Calculated properties

formula, system, method, remark, "segregation energy relative to the equivalent site in bulk NiAl (negative if bound), most stable site [eV]"
S substituting for Ni at the Σ5 (310)[001] symmetric tilt grain boundary in CsCl-type NiAl, 1.29 solute atoms per nm², DFT-r2SCAN, not checked against measurements, -1.99